formula; symmetry; system; method; result
ordered ZnSe0.5Te0.5(11-20) slab; P3m1; d_slab = 4.1 Å; PBEsol+U; VBM depth below vacuum 5.97 eV
Co2PtPdNi8; Pm; -; PET-OMat-S (machine-learned potential); Debye temperature (elastic) 414.5 K